Computed values

- Sc$_{5}$AsSe$_{5}$ in C2/m: PBEsol ρ(300 K) for 8 nm × 8 nm wire 36.3 μΩ cm
- Y$_{2}$BC$_{2}$ in I4/mmm: PBEsol ρ(300 K) for 8 nm × 8 nm wire 21.2 μΩ cm
- NdRe2Ge2 in C2/m: PBEsol ρ(300 K) for 8 nm × 8 nm wire 77.1 μΩ cm
- NiBe$_{2}$ in Fddd: PBEsol ρ(300 K) for 8 nm × 8 nm wire 17.6 μΩ cm
- La$_{3}$S$_{4}$ in I-43d: PBEsol ρ(300 K) for 8 nm × 8 nm wire 261.0 μΩ cm
- Ni$_{4}$Zn$_{3}$Si in P4/mmm: PBEsol ρ(300 K) for 8 nm × 8 nm wire 22.2 μΩ cm
- RbIn2As2 in C2/m: PBEsol ρ(300 K) for 8 nm × 8 nm wire 34.8 μΩ cm
- Sc3MgO in Pm-3m: PBEsol ρ(300 K) for 8 nm × 8 nm wire 49.4 μΩ cm
- TmCo2Ge2 in I4/mmm: PBEsol ρ(300 K) for 8 nm × 8 nm wire 20.5 μΩ cm
- Ca$_{2}$InN in Cmcm: PBEsol ρ(300 K) for 8 nm × 8 nm wire 63.3 μΩ cm
- V5B6 in Cmmm: PBEsol ρ(300 K) for 8 nm × 8 nm wire 20.3 μΩ cm
- Ti3GaN in Cmcm: PBEsol ρ(300 K) for 8 nm × 8 nm wire 20.1 μΩ cm
- Ca2Pd2Ge in Fdd2: PBEsol ρ(300 K) for 8 nm × 8 nm wire 63.6 μΩ cm
- NiIrSi in F-43m: PBEsol ρ(300 K) for 8 nm × 8 nm wire 14.8 μΩ cm